DFT results

phosphosilicate glass with one P to eight Si (modelled as Si32P4O74), reaction P-O + CH3OH → P-OCH3 + H-O of one molecule with one P-O bond, mean over 3 typical bonds
functional: PBE0-D3(BJ) on r2SCAN+rVV10 geometries
remark: the same calculation in r2SCAN+rVV10 missed its lab check on reaction energies; the glass is a bond-switching model; at some sites the search may have missed a lower form
reaction energy ΔE referenced to the isolated molecule and the bare glass, negative if favorable: 0.42 eV

reaction Si2H6* → 2 SiH3* on Ru/Si-terminated CsCl-type RuSi(110) precovered with 14.4 Si per nm², slab cell with a surface area of 0.97 nm²
functional: r2SCAN+rVV10//rev-vdW-DF2
remark: not checked against measurements; the surface itself rearranges
ΔE_rxn (species adsorbed separately): -0.56 eV

wurtzite ZnO (P63mc), Ag on Zn's site next to Mg on Zn's site, charge 0, spin 1/2, about C1 symmetry, nucleus: O with 4 Zn at 1.98 to 2.00 Å, 3.05 Å from the atom with the most spin
functional: PBEsol on HSE06 geometries
¹⁷O isotropic hyperfine coupling constant: -6.04 MHz
¹⁷O dipolar hyperfine coupling T (A∥ = a_iso + 2T): -2.38 MHz
oxygen-17 quadrupole coupling constant (QCC): 0.61 MHz
integrated spin magnetization in the atom's Voronoi volume: 0.015 electrons

surface reaction SiBrCl(ads) → SiCl(ads) + Br(ads) on ScSi(010) with mixed Sc/Si termination (c < a < b)
functional: harmonic transition-state theory on optB88-vdW//rev-vdW-DF2
remark: the same calculation in rev-vdW-DF2 missed its lab check on barriers; the saddle is mainly another motion than the bond's breaking
log10(kf/s⁻¹) at 200 °C: 12.2
log10(kf/s⁻¹) at 300 °C: 12.2
log10(kf/s⁻¹) at 400 °C: 12.2

In dangling bond (backed by two P and one O) with added OH near the interface of Al2O3 on In-terminated InP(001), in the InP layer, 0.3 Å from its lower cation-terminated (001) boundary with Al2O3 (interface 2)
functional: HISS
remark: one site in one model; shallow levels aren't counted; a lower structure may be missing; the passivant also bonds to other atoms
equilibrium defect charge state across the full band gap of InP: 0.00 e

GaN, Fe on the Ga site next to a native N interstitial, total magnetization (μB): 3 for q = +1, 4 for q = 0, metastable minimum for q = +1
functional: r2SCAN
remark: may be a broken-symmetry spin state
generalised configuration coordinate offset ΔQ between the +1 and 0 charge states: 1.27 amu^½ Å
largest atomic displacement between the +1 and 0 charge states: 0.08 Å

Pbca-Hf0.5Zr0.5O2 (antipolar orthorhombic polymorph), polar-phase (011) in-plane lattice, ε∥ = -3%, this phase in its lowest-energy epitaxial orientation, single quasirandom Hf16Zr16O64 supercell
functional: HSE06 on r2SCAN+rVV10 geometries
remark: not checked against measurements
calculated bandgap: 5.69 eV

amorphous In-Ga-Zn oxide (In:Ga:Zn = 2:1:3), O atom (bonded to 2 In and 2 Zn; 2.72 Å from the defect) at interstitial H (charge -1; as H on metal; nearest metals Zn at 1.5 Å, Zn at 1.8 Å, Zn at 1.9 Å, Zn at 2.9 Å and Zn at 3.4 Å)
functional: HSE06 on r2SCAN geometries
remark: such values missed their lab check; a learned potential made the glass; usually not the lowest form at this charge; includes a lasting rearrangement of the glass
nuclear quadrupole coupling constant C_Q of ¹⁷O: -1.99 MHz

amorphous InGaZnO4 of low density (5.53 g/cm³), O atom (neighbours Ga at 1.84 Å (which has 4 O), Zn at 1.98 Å (4 O), Zn at 1.99 Å (4 O), In at 2.28 Å (6 O)), defect-free, quenched sample 8, 1 eV broadening, energy scale calibrated to ZnO's measured peak
functional: r2SCAN with a full core hole
remark: such values missed their lab check; a learned potential made the glass
E_onset (O K-edge, σ = 0.25 Mb): 532.40 eV
absorption-weighted mean photon energy ⟨E⟩ at the O K edge from 528 to 548 eV: 538.59 eV
O K-edge NEXAFS peak position (1st of 3): 534.5 eV
E_peak (O K-edge XAS, 2nd of 3 peaks): 538.3 eV
O K-edge XANES peak position (peak 3 of 3): 543.8 eV

low quartz (SiO2), As on the Si site next to Hf on the Si site, charge 0, spin 1/2, about C1 symmetry, nucleus: As with 4 O at 1.72 to 1.86 Å, part of the defect and with the most spin
functional: HSE06
remark: this charge is never the stable one
eQV_zz/h at the ⁷⁵As nucleus: -107 MHz
quadrupolar asymmetry parameter ηQ: 0.27
integrated spin magnetization in the atom's Voronoi volume: 0.434 electrons
net s-electron spin within the atom's projector augmented-wave sphere: 0.166 electrons
p-projected spin magnetization within the atom's PAW sphere: 0.115 electrons
Nd↑ − Nd↓ in the atom's PAW sphere: 0.017 electrons

clean Mo(110) surface, N atom (in C8H20N2Si; bonded to 2 C and Si, and to Mo of the surface) of reacted SiH2(NEt2)2 (split into C8H21N2Si (on Mo) and H (on Mo)), at a coverage of 0.65/nm²
functional: PBEsol ΔSCF on r2SCAN+rVV10 geometries
remark: its lab check passed, but had no case like this; other products may be lower
N 1s binding energy (referenced to the Fermi level, calibrated to one measured line): 398.94 eV

bare TiN (100) substrate, surface Ti atom (bonded to 5 N, and to Cl of the adsorbate; 0.1 Å above the adsorbate-free surface's top heavy atom) beside the adsorbed product of the step BCl3 → BCl2* + Cl*, at a coverage of 0.86/nm²
functional: RPBE ΔSCF on r2SCAN+rVV10 geometries
remark: its lab check passed, but had no case like this; its calibration, in a metal, may not carry over; the product may have lower forms
Ti 2p3/2 binding energy (referenced to the Fermi level, calibrated to one measured line): 455.20 eV

anatase TiO2 co-doped with 1 Nd on Ti and 1 F on O sites per 16 formula units, stress-free P1 structure, lowest-energy arrangement identified
functional: PBEsol
remark: not checked against measurements
lowest zone-centre optical mode frequency (48-atom cell, LO–TO splitting neglected): 52 cm-1
ω_max(Γ) (optical modes, 48-atom cell, no LO-TO splitting): 830 cm-1

gas-phase dissociation Sc(NEtMe)2(OH) → Sc(NEtMe)2 + OH
functional: r2SCAN-D4//ωB97X-D3(BJ)
remark: not checked against measurements
bond cleavage energy at 0 K: 5.39 eV

gas-phase dissociative ionization e⁻ + Y(NH2)(OiPr)2 → Y(NH2)(OiPr)⁺ + OiPr + 2 e⁻
functional: ωB97M-V//ωB97X-D3(BJ)
remark: not checked against measurements
thermochemical threshold at 0 K: 10.27 eV

scission of the Si-N bond of Si(NH2)2(OH)-NHSiH3 (a Si3N4 model cluster) by OH⁻ in aqueous solution, plus 6 explicit H2O, etchant conc. 1 M, proceeding associatively
functional: r2SCAN-D4/SMD//B3LYP-D4
remark: this method missed its lab check; in ωB97M-V/SMD it lies below a neighboring minimum, so is no barrier from that side
ΔG(separated reactants → H-transfer TS3) at 25 °C: -11.8 kJ/mol

CH3CHO* on Al/Cu-terminated η2-CuAl(001), Miller indices in the b < c < a setting
functional: r2SCAN+rVV10//rev-vdW-DF2
remark: the same calculation in rev-vdW-DF2 missed its lab check
Ead (negative = bound): -1.96 eV
formation energy referenced to gas-phase CH4, H2O and H2: 0.91 eV

(CH3)3CN adsorbed on Si-terminated tetragonal MoSi2(112) precovered with 7.3 N per nm², 1.24 nm² cell
functional: rev-vdW-DF2
remark: the surface itself rearranges; an adsorbed state may be short-lived; the layer has a lower arrangement that the search missed; may include a further rebuilding of the surface
adsorption-induced work function shift Δφ: -0.72 eV

aqueous F⁻-assisted H2O2 oxidation of the Si-H bond of Si(GeH3)3-H, a cluster model for SiGe, stepwise oxidation mechanism, with 3 additional explicit waters, etchant as a preformed complex at 1 M
functional: ωB97M-V/SMD//B3LYP-D4
remark: this method missed its lab check
electronic energy of the reactant complex relative to the isolated reactants: -27.0 kJ/mol
electronic energy of the first transition state (Si-F bond formation) relative to the separated reactants: 4.9 kJ/mol
electronic energy of INT (adduct) relative to infinitely separated reactants: -4.2 kJ/mol
ΔE_TS2 vs. isolated reactants, H-O formation + Si-H scission + O-O scission + H transfer: 86.4 kJ/mol
electronic energy of the post-reaction complex with respect to the separated reactants: -439.9 kJ/mol

rhombohedral BaTiO3, Y on the Ba site, chemical potentials referenced to the elemental phases
functional: rev-vdW-DF2 with HSE06 band edges
remark: not checked against measurements
formation energy with the Fermi level at midgap: -1.30 eV
energetically most favorable charge state, Fermi level halfway between VBM and CBM: 1 e

zinc-blende InP (F-43m), Si on In's site next to interstitial H, charge +1, spin 1/2, about C3v symmetry
functional: r2SCAN on HSE06 geometries
remark: this charge is never the stable one
total spin-up minus spin-down population of the H atoms: 0.15 electrons
total spin-up minus spin-down population of the In atoms: 0.09 electrons
total spin-up minus spin-down population of the P atoms: 0.51 electrons
total spin-up minus spin-down population of the Si atoms: 0.25 electrons

Ta5N6 (P63/mcm), interstitial Si diffusion
functional: r2SCAN
remark: not checked against measurements; the ideal crystal is unstable in this method; a lower path may be missing; may be a little too low, as the path may rely on the cell's periodic images
in-plane migration barrier, (001) plane: 3.12 eV
upper-bound activation energy for migration in three dimensions: 8.34 eV
dissolution energy of Si at the rate-limiting saddle point (reference: bulk silicon): 6.20 eV

N2H4 adsorbed on fluorinated rutile TiO2(110) with 5.2 terminal and 5.2 bridging F per nm², molecularly adsorbed at 0.87 per nm²
functional: r2SCAN+rVV10
remark: not checked against measurements; depends on the slab's thickness; the surface is metastable, as it has a lower form
energy of adsorption, negative when adsorption is favorable: -1.25 eV

Mo3Al (Pm-3n), Cu diffusing by the vacancy mechanism, at a Mo lattice site with a paired Mo vacancy, rich limits bounded by the pure elements or by spontaneously forming vacancies, no competing compounds included
functional: optB86b-vdW on r2SCAN geometries
remark: the same calculation in r2SCAN missed its lab check; an upper bound; diffusion in real samples may be far faster
Ea for diffusion, equilibrium cv, Mo-rich: 5.51 eV
Ea for diffusion, equilibrium cv, Al-rich: 5.20 eV

amorphous oxide with a metal composition of In:Ga:Zn = 4:1:1, O atom (bonded to 4 In; 3.00 Å from the defect) at an O vacancy with one H 2.5 Å away (charge -1; as H on metal; the missing O was bonded to 4 In; the metals nearest to the vacant site are In at 1.9 Å, In at 2.0 Å, In at 2.0 Å, In at 2.4 Å and In at 3.7 Å)
functional: r2SCAN
remark: not checked against measurements; a learned potential made the glass; the structure isn't a minimum in HSE06; it may ionize in a larger cell; metals trap two of the electrons, and in HSE06 such forms are almost never as stable as charge +1; includes a lasting rearrangement of the glass; without the cell's charged background, about 0.2 eV higher per unit of positive charge; with the core hole its sign may differ
initial-state contribution to the O 1s binding energy shift from the average over O atoms in the defect-free film: -0.20 eV
initial-state oxygen 1s core-electron binding energy minus that of the same atom without the defect: 0.27 eV

wurtzite BeO (P63mc), B on the Be site next to Li on the Be site, charge 0, atom: Li with 4 O at 1.80 to 1.86 Å, part of the defect
functional: r2SCAN
ground-state partial charge on lithium from Bader analysis: 0.82 e

amorphous Ga-Zn oxide (Ga:Zn = 5:1), O atom (neighbours Ga at 1.84 Å (which has 4 O), Ga at 1.90 Å (5 O), Ga at 1.94 Å (4 O); 1.95 Å from the defect) at an O vacancy with one H 4.0 Å away (charge +1; as H on metal; the missing O was bonded to 3 Ga; the metals nearest to the vacant site are Ga at 1.7 Å, Ga at 2.1 Å, Ga at 2.4 Å, Ga at 3.0 Å and Ga at 3.4 Å)
functional: r2SCAN
remark: not checked against measurements; a learned potential made the glass; includes a lasting rearrangement of the glass; without the cell's charged background, about 0.2 eV higher per unit of positive charge; with the core hole its sign may differ
initial-state contribution to the O 1s binding energy shift from the average over O atoms in the defect-free film: 0.30 eV
initial-state oxygen 1s core-electron binding energy minus that of the same atom without the defect: 0.94 eV

an N vacancy with added F near the interface of Si3N4 on Si(001), 0.3 Å into the amorphous Si3N4 from interface 1
functional: r2SCAN
remark: one site in one model; a nearby site is lower; a lower state of another sort isn't counted; the defect moves or rebonds away from this site; includes a wider rearrangement of the stack; not checked against measurements
detachment energy of fluorine as a free atom, with the charge state staying at +1: 7.56 eV

MoN (Pnma), Br in an interstitial position, other low-energy position, Br in place of a host N pushed off-site, Br neighbors Mo ×6 and N ×9, Br offset 0.12 Å from the nearest regular N lattice site
functional: PBEsol on rescaled r2SCAN geometries
remark: not checked against measurements; the small cell strains the interstitial, raising its energy
E − E_ref (no ZPE, ref. = most stable site in r2SCAN, with Br adjacent to 6 Mo + 8 N and host N moved off-lattice): 0.45 eV

hydroxylated β-Ga2O3(010), with 5.8 terminal OH and 5.8 bridging OH per nm², O atom (in C2H6GaO; bonded to C and Ga, and to Ga of the surface; accepting an H bond from O) of the adsorbed product of the step O-GaMe2* + N2O → O-GaMe(OMe)* + N2 (earlier: GaMe3 binds at O-H and loses Me as CH4), coverage 0.73 per nm²
functional: HSE06 ΔSCF on r2SCAN+rVV10 geometries
remark: not checked against measurements; the product may have lower forms
EB(O 1s) − EB(O 1s, O bonded to N in N2O gas): -4.58 eV

Sc substituting for one Co atom in the outermost layer of the ferromagnetic Co(0001) surface
functional: rev-vdW-DF2
h_Sc above the clean-surface top atomic plane: 0.73 Å
Sc displacement from the ideal lattice site: 0.73 Å
shortest Sc–Co distance: 2.63 Å
q_Bader(Sc): 1.30 e
change in the slab's total magnetization: -3.5 μ_B
maximum displacement of the host atoms: 0.06 Å

orthorhombic GeSe, Bi on the Se site
functional: HSE06
remark: this charge state isn't settled
shortest Bi–Ge bond length, q = +2: 2.77 Å
displacement of Bi from the lattice site in charge state +2: 0.66 Å